formula & case & functional & remark & O K-edge σ_abs at peak 1 of 4 [Mb] & absolute height of the 2nd of 4 peaks in the oxygen K-edge absorption spectrum [Mb] & photoabsorption cross-section σ at the 3rd of 4 O K-edge peaks [Mb] & σ_abs at the 4th of 4 O K-edge maxima [Mb] \\
\hline
non-crystalline In-Zn oxide of metal composition In:Zn = 1:3 & O atom (neighbours Zn at 1.97 Å (which has 4 O), Zn at 2.00 Å (4 O), Zn at 2.05 Å (4 O), Zn at 2.16 Å (4 O); 1.97 Å from the defect) at an O vacancy (charge +2; the missing O was bonded to 2 In and 2 Zn; nearest metals Zn at 1.8 Å, Zn at 2.4 Å, In at 2.6 Å, Zn at 2.6 Å and In at 2.7 Å), 1 eV broadening, energies calibrated against the measured ZnO peak & r2SCAN with a full core hole & not checked against measurements; a learned potential made the glass & 1.05 & 0.81 & 0.52 & 0.47 \\